First-principles data

| crystal | symmetry | case | theory | remark | surface formation energy [J/m2] |
|---|---|---|---|---|---|
| Au2SnSb (gold tin antimonide) | No. 166 | (11-20) surface, 8.1 Å thick | DFT (PBEsol) | - | 0.7 |
| Ca3W2N6 | I4/mmm | (101) surface, 3.8 Å film | DFT (r2SCAN) | - | 1.0 |
| Nb2NiAs (niobium nickel arsenide) | No. 11 | (010) surface, 3.6 Å thick | DFT (r2SCAN) | - | 2.2 |
| lithium magnesium nitride (110) | No. 216 | 5.3 Å thick | sX-LDA | doubtful: it includes the strain energy of another functional's geometry | 1.7 |
| La3NPBi (010) | No. 11 | 8.6 Å thick | hybrid DFT (HSE06) | doubtful: it includes the strain energy of another functional's geometry | 0.9 |
| Al2SSe2 (110) | No. 44 | 10.8 Å thick | HISS | doubtful: it includes the strain energy of another functional's geometry | 0.5 |
| BaAgVTe3 (barium silver vanadium telluride) | No. 11 | (001) surface, 9.5 Å thick | hybrid DFT (HSE06) | doubtful: it includes the strain energy of another functional's geometry | 0.3 |
| Sc3NiC4 (scandium nickel carbide) | No. 71 | (100) surface, 6.8 Å thick | DFT (PBEsol) | - | 2.3 |
| YCoGe2 | Cmcm | (100) surface, 4.1 Å film | hybrid DFT (HSE06) | doubtful: it includes the strain energy of another functional's geometry | 1.3 |
| RbSr2TaO5 | Immm | (010) surface, 12.5 Å film | r2SCAN+D3(BJ)-ATM | - | 1.2 |
| VW2Si6 (vanadium tungsten silicide) | No. 71 | (010) surface, 15.6 Å thick | r2SCAN+rVV10 | doubtful: it includes the strain energy of another functional's geometry | 2.9 |
| AcNaPo2 (10-10) | No. 166 | 8.3 Å thick | DFT (PBEsol) | - | 0.6 |
| TiMn2Al | Fm-3m | (110) surface, 10.4 Å film | PET-OMat-S (machine-learned potential) | - | 2.1 |
| Sb4SeTe5 | Imm2 | (100) surface, 6.5 Å film | PET-OMAD-S (machine-learned potential) | - | 0.3 |
| Nb2Si (niobium silicide) | No. 140 | (101) surface, 9.8 Å thick | DFT (LDA) | doubtful: it includes the strain energy of another functional's geometry | 2.7 |
| Ga4BAs4Sb (11-20) | No. 160 | 5.9 Å thick | PET-OMat-S (machine-learned potential) | - | 0.4 |
| Ta-Rh-Pt compound Ta6RhPt5 | No. 71 | (001) surface, 5.9 Å thick | r2SCAN+SOC | doubtful: it includes the strain energy of another functional's geometry | 2.7 |
| Pt-Ni compound Pt4Ni | No. 87 | (110) surface, 12.9 Å thick | MEAM (force field) | - | 2.5 |
| Fe5Ir | Cmmm | (010) surface, 17.3 Å film | hybrid DFT (HSE06) | doubtful: it includes the strain energy of another functional's geometry | 2.0 |
| SrAl2H2 | P-3m1 | (11-20) surface, 11.3 Å film | PET-MAD-S 1.6 (machine-learned potential) | - | 1.0 |
| La3Bi2S (lanthanum bismuth sulfide) | No. 164 | (11-20) surface, 8.9 Å thick | HISS | doubtful: it includes the strain energy of another functional's geometry | 0.9 |
| Mg-Zr-Pt compound Mg3ZrPt2 | No. 26 | (110) surface, 11.2 Å thick | DFT (r2SCAN) | - | 1.5 |
| Fe-Pt-Ni compound Fe3Pt2Ni | No. 123 | (110) surface, 5.6 Å thick | DFT (r2SCAN) | - | 2.3 |
| HfWN (hafnium tungsten nitride) | No. 156 | (11-20) surface, 6.2 Å thick | hybrid DFT (HSE06) | doubtful: it includes the strain energy of another functional's geometry | 2.5 |